Bi34Ir3Br37 [P1] / r²SCAN+rVV10 / energy above the hull (EAH): 32 meV/atom / cohesive energy (E_coh): 2.74 eV atom⁻¹ / crystallographic density Dx: 7.29 g/cm^3 / formation energy with SOC: -0.502 eV atom⁻¹
PdIrNi4 [P4/mmm, #123] / r²SCAN / Js: 0.64 T / degree of spin polarisation at the Fermi energy: -59 %
C9H15NO7S [P1, #1] / r²SCAN+rVV10 / G: 8.3 GPa / tensile modulus: 21.0 GPa / Poisson ratio: 0.26 / crystallographic density Dx: 1.68 g/cm^3 / bulk modulus: 14.1 GPa / universal anisotropy index A^U: 1.2
EuB2S4 [P21/c, #14] / r²SCAN / C46: -10.9 GPa
Nb2Rb5S4Cl9 [Immm, #71] / r²SCAN with spin–orbit coupling / valence-band spin-splitting energy: 0.00 meV / valence-band spin-splitting coefficient α: 0.00 eV Å / conduction-band spin splitting: 0.00 meV / spin-splitting parameter α of the conduction band: 0.00 eV Å
ZrCu2Li2S4 [C2/m, #12] / r²SCAN / mean Bader atomic volume of lithium: 4.0 Å3 / mean Bader atomic volume of copper: 12.6 Å3 / mean Bader atomic volume of zirconium: 12.3 Å3 / mean Bader atomic volume of sulfur: 27.1 Å3
AlPt4Mg3 [P4/mmm, #123] / r²SCAN / Pt 5d PDOS at EF (states/eV/Pt atom): 0.22 / Al 3p PDOS at EF (states/eV/Al atom): 0.27
Sc3Ru2In3 [P-62m] / r²SCAN / distance between the nearest scandium and ruthenium atoms: 2.77 Å / distance between the nearest ruthenium and indium atoms: 2.89 Å
Ca8IrIn2 [C2/m] / r²SCAN / distance between the nearest calcium and iridium atoms: 2.89 Å / distance between the nearest calcium and indium atoms: 3.23 Å
PmRa2SbO6 [Fm-3m, #225] / r²SCAN shifted to the HSE06 gap (remark: 4f levels left out) / n∞: 1.96 / clamped-ion dielectric permittivity ε(∞): 3.85 / 589 nm refractive index: 1.99 / Abbe's number: 44 / direct optical absorption onset E_onset at 1 μm⁻¹: 5.78 eV / theoretical absorption threshold measured from the band-gap energy: 0.44 eV
KRbGeTeSe2 [C2/m, #12] / r²SCAN+rVV10 / electric field gradient Vzz at Rb: 2.81 ×10²¹ V/m² / electric field gradient asymmetry η at the rubidium nucleus: 0.88 / Rb quadrupolar coupling constant CQ (absolute value): 9.08 MHz / highest NQR transition frequency for Rb: 5.09 MHz / electric field gradient Vzz at K: -1.55 ×10²¹ V/m² / electric field gradient asymmetry η at the potassium nucleus: 0.71
TaPaNa2N4 [P2/m, #10] / r²SCAN shifted to the HSE06 gap / n∞: 2.62 / clamped-ion dielectric permittivity ε(∞): 6.86 / 589 nm refractive index: 2.84 / birefringence in the long-wavelength limit: 0.596 / birefringence Δn at 589 nm: 0.744 / direct optical absorption onset E_onset at 1 μm⁻¹: 2.75 eV
MnTlF6 [P-1, #2] / r²SCAN+U / modulus of the Mn atomic spin moment with SO coupling: 3.29 μB
SnZn2Rh5 [I4/mmm, #139] / r²SCAN / ε1 at 633 nm: -8.7 / imaginary part of the dielectric constant at a wavelength of 633 nm: 28
Ti2Mg2CaO7 [Imm2, #44] / r²SCAN / mean net atomic charge of Ca from Bader analysis: 1.64 e / mean net atomic charge of Mg from Bader analysis: 1.75 e / mean net atomic charge of Ti from Bader analysis: 2.30 e / mean net atomic charge of O from Bader analysis: -1.39 e
Ti5Sc [P-62m, #189] / r²SCAN / Sc 3d PDOS at EF (states/eV/Sc atom): 0.34 / Ti 3d PDOS at EF (states/eV/Ti atom): 0.79
Ca3Na2Si3O10 [C2/c, #15] / r²SCAN / G: 44.4 GPa / tensile modulus: 113 GPa / Poisson ratio: 0.27 / crystallographic density Dx: 2.89 g/cm^3 / bulk modulus: 75.8 GPa / universal anisotropy index A^U: 0.96
AgPd2 [I4/mmm, #139] / r²SCAN / absorption cross section per unit volume of a small sphere in water from 400 to 700 nm: 20 μm²/μm³ / absorption cross section per unit volume of a small sphere in water from 700 to 1350 nm: 4.4 μm²/μm³
AgSr2Si3 [Fddd, #70] / r²SCAN / mean atomic volume: 23.9 Å³ per atom
CuRb2Br3 [Pnma, #62] / r²SCAN+rVV10 / dE_g/dP: 148 meV/GPa / theoretical band gap volume deformation potential: -2.95 eV / theoretical volume deformation potential of the minimum direct band gap: -2.95 eV / bulk modulus: 19.9 GPa
TlPuS2O8 [C2/m, #12] / r²SCAN / electron effective mass along b: 6.0 m0 / effective mass of electrons at an angle of 4° to the crystallographic a axis: 25 m0
Ni2MgO4 [Cm, #8] / HSE / highest Ni on-site moment magnitude within atom-centered spheres: 1.67 μB / highest O on-site moment magnitude within atom-centered spheres: 0.17 μB
SmPS4 [I41/acd] / r²SCAN / formation enthalpy: -1.25 eV atom⁻¹
BiPt2Sc2 [P4/mbm, #127] / r²SCAN / theoretical band gap: 0.00 eV
Au5LaS4 [P-1, #2] / r²SCAN / effective mass of holes at 19° to the a-axis: 0.49 m0 / effective mass of holes at an angle of 11° to [1−10]: 0.91 m0 / mh at 4° to the (001) plane normal: 6.6 m0
PtRhNiZr [Pmmm, #47] / r²SCAN / imaginary part of the dielectric constant due to interband transitions at 3 eV: 27 / imaginary part of the dielectric constant due to interband transitions at 5 eV: 8.9
NiCa4O6 [R-3c, #167] / r²SCAN+U / energy separation ΔE to the next valence band: 0.00 eV
SnPd6Sb [P4/mmm, #123] / r²SCAN / imaginary part of the dielectric constant due to interband transitions at 0.5 eV: 42 / imaginary part of the dielectric constant due to interband transitions at 0.75 eV: 21 / imaginary part of the dielectric constant due to interband transitions at 1 eV: 26 / imaginary part of the dielectric constant due to interband transitions at 1.25 eV: 40 / imaginary part of the dielectric constant due to interband transitions at 1.5 eV: 48 / imaginary part of the dielectric constant due to interband transitions at 2 eV: 33
NbMo6Cr [Amm2] / r²SCAN / C11: 385 GPa / C12: 205 GPa / C13: 139 GPa / C22: 391 GPa / C23: 136 GPa / C33: 454 GPa
kukharenkoite Ba2CeC3O9F / HSE / highest Ce on-site moment magnitude within atom-centered spheres: 0.95 μB
MgLa2N [R3m, #160] / r²SCAN+rVV10 / La 5d PDOS at EF (states/eV/La atom): 0.44 / La 4f PDOS at EF (states/eV/La atom): 0.061 / N 2p PDOS at EF (states/eV/N atom): 0.080
pyrite-type OsS2 [Pa-3] / r²SCAN / C11: 490 GPa / C12: 67.7 GPa / C44: 121 GPa